| Formula | Symmetry | Method | Remark | Result |
|---|---|---|---|---|
| Zn3InAlO6 | R3m, #160 | Boltzmann equation in r2SCAN | - | share of the lattice thermal conductivity that is tunnelling between modes at 300 K by the Boltzmann equation in r2SCAN 0.89 %; ratio of the best direction's lattice thermal conductivity to the worst's at 300 K by the Boltzmann equation in r2SCAN 2.04; lattice thermal conductivity in its worst direction at 300 K by the Boltzmann equation in r2SCAN 15.00 W/(m K); mean width of the phonons, as a share of their frequency, at 300 K by the Boltzmann equation in r2SCAN 1.02 %; mean lattice thermal conductivity at 300 K by the Boltzmann equation in r2SCAN 25.38 W/(m K) |
| Na4Sc3InSi8O24 | P2, #3 | Boltzmann equation in r2SCAN | - | share of the lattice thermal conductivity that is tunnelling between modes at 300 K by the Boltzmann equation in r2SCAN 19.36 %; ratio of the best direction's lattice thermal conductivity to the worst's at 300 K by the Boltzmann equation in r2SCAN 1.94; lattice thermal conductivity in r2SCAN at 300 K in the worst direction 2.97 W/(m K); mean width of the phonons, as a share of their frequency, at 300 K by the Boltzmann equation in r2SCAN 2.08 %; mean lattice thermal conductivity at 300 K by the Boltzmann equation in r2SCAN 3.99 W/(m K) |
| Co3Ni8 (0 1 0) | C2/m, #12 | r²SCAN | - | work function 4.79 eV |
| CaCuSeF | P4/nmm, #129 | DD-r2SCANH with spin-orbit coupling | - | calculated band gap 3.08 eV |
| CuBe2AlTe4 | I-42m, #121 | HSE06+D3 | - | calculated least direct gap 2.38 eV; density 5.42 g/cm³; energy above competing phases 21 meV/atom |
| LiZn2AlSe4 (1 0 2) | I-42m, #121 | r²SCAN | - | ionization energy 6.02 eV |
| Ni8P3 | R-3c, #167 | r2SCAN+rVV10 | - | energy of formation -0.47 eV/atom |
| Ti3VC4 | Cmmm, #65 | phonons alone in r2SCAN, at 300 K | - | mean free path of electrons at 300 K in r2SCAN 5.5 nm |
| Fe3Co7 | C2/m, #12 | Meep, on r2SCAN | - | wire-grid extinction ratio at 248 nm 18.4 dB; wire-grid transmittance at 248 nm 48 % |
| Rh2TaGa | I4/mmm, #139 | r²SCAN | - | energy of formation -0.71 eV/atom |
| CuGa5Se8 | P-42m, #111 | Boltzmann equation in r2SCAN | - | share of the lattice thermal conductivity that is tunnelling between modes at 300 K by the Boltzmann equation in r2SCAN 1.93 %; ratio of the best direction's lattice thermal conductivity to the worst's at 300 K by the Boltzmann equation in r2SCAN 1.54; lattice thermal conductivity in its worst direction at 300 K by the Boltzmann equation in r2SCAN 4.75 W/(m K); mean width of the phonons, as a share of their frequency, at 300 K by the Boltzmann equation in r2SCAN 0.96 %; mean lattice thermal conductivity in r2SCAN at 300 K 6.46 W/(m K) |
| Mn5Co6As (0 0 1) | Cmmm, #65 | r²SCAN | - | surface energy 2.03 J/m2 |
| LaBiO2I2 | P4mm, #99 | r²SCAN | - | electronic permittivity by r2SCAN 5.50 |
| CsHg2I5 | P21/m, #11 | r2SCAN+rVV10 | without LO-TO splitting | top optical phonon 201 cm-1 |
| ordered Ga0.5Al1.5O3 | R3, #146 | r2SCAN+U | without LO-TO splitting | top optical phonon 743 cm-1 |
| Ti3SnO8 | P2, #3 | r²SCAN | - | volume 10.7 Å³/atom |